Mg11MnB4N12 [I4/mmm], middle pair
functional: MS-PBEl
remark: doubtful: it includes the strain energy of another functional's geometry
interaction energy of the pair (negative for attraction): 0.145 eV

hexagonal CaPtSn(10-10) surface [No. 189], 19.1-Å-thick slab
functional: HSE06 hybrid DFT
computed band gap: 0.00 eV

Sc3AsTe [P21/m], (100) surface, 12.8 Å film
functional: r2SCAN meta-GGA
mean distance to the nearest neighbour: 2.777 Å
distance between the film's outermost nuclei: 11.86 Å
shortest distance between two atoms: 2.674 Å

rhombohedral PdNi7(11-20) surface [No. 166], 5.0-Å-thick slab
functional: DFT (PBEsol)
mean distance to the nearest neighbour: 2.380 Å
distance between the film's outermost nuclei: 4.237 Å
shortest distance between two atoms: 2.344 Å